bare W(110) surface, reaction [C8H20NSi]* + HfCp(NMe2)3 → NMe2* + [C8H20NSi]Hf(C5H5)(NMe2)2* (HfCp(NMe2)3 = (cyclopentadienyl)tris(dimethylamido)hafnium) at a full inhibitor layer of butyl(dimethylamino)dimethylsilane (bound by SiMe2(nBu)(NMe2) → SiC8H20N* + ½ H2; 2.0 per nm²), 1.48 nm² surface unit cell, gas-phase pressure of 10 Pa
functional: transition-state theory on optB88-vdW//r2SCAN+rVV10
remark: not checked against measurements; a structure isn't fully relaxed; from a constrained structure, not a true saddle; the final products' energy is unknown; with estimated vibrations
log10 of the net rate per site in s⁻¹ at 150 °C, ignoring competing reactions: -50.4
log10 of the net rate per site in s⁻¹ at 250 °C, ignoring competing reactions: -42.1
log10 of the net rate per site in s⁻¹ at 350 °C, ignoring competing reactions: -36.5